Simulation summary

When cubic K₃WO₄F [P4̄3m, #215] is calculated with PET-OMat-S (machine-learned potential), the polycrystalline longitudinal elastic wave velocity v_l is 3.415 km s⁻¹, the transverse acoustic velocity v_T in polycrystalline form is 1.687 km s⁻¹ and the Debye temperature (elastic) is 203.9 K.